Within r2SCAN+U, Zn2W3O8 (R3m, no. 160) is found to have a density ρ of 8.98 g/cm3.
Within r²SCAN, TbBeGe (P6_3/mmc, no. 194) is found to have a bulk modulus K of 96 GPa.
Mg2AgIn (P4/mmm, no. 123) (spin-orbit: if heavy) was studied in r²SCAN, where its ρel-ph (T = 300 K, lowest-resistivity direction) equals 7.28 μΩ-cm, its maximum-to-minimum directional resistivity ratio equals 1.54, its Ziman resistivity ρe-ph at T = 77 K (r²SCAN plus SOC correction, if any) equals 1.66 μΩ-cm, its r2SCAN phonon-limited temperature coefficient of resistivity α at 300 K with any correction for spin-orbit coupling equals 0.348 % per K, its electron Drude lifetime τD at T = 300 K from r2SCAN, with spin–orbit correction if any equals 10.2 fs and its ħω_p (r2SCAN, incl. any SOC correction) equals 7.63 eV.
BaAu2SiTe4 (I222, no. 23) was studied in r2SCANh, where its net spin moment equals 0.00 Bohr magnetons per atom.